Computed values

When silver incorporated on the tin sublattice in tetragonal rutile SnO2 (charge 0, spin 1/2, about C2h symmetry, nucleus: Ag with 6 O at 2.02 to 2.17 Å, part of the defect and with the most spin) is calculated with HSE06 (remark: transition-metal guests' couplings missed their lab check; the orbital term is left out, and may be large), the silver-107 anisotropic hyperfine interaction parameter b (with A∥ = a + 2b) is -24.3 MHz.
We ran HSE06 on silver incorporated on the silicon sublattice in 4H-SiC (4H polytype, charge +1, spin 1, on the hexagonal site of Si, about C1 symmetry, nucleus: Ag with 4 C at 2.12 to 2.15 Å, part of the defect, 2.14 Å from the atom with the most spin) (remark: transition-metal guests' couplings missed their lab check; the orbital term is left out, and may be large) and found that its silver-107 anisotropic hyperfine interaction parameter b (with A∥ = a + 2b) is 11.0 MHz.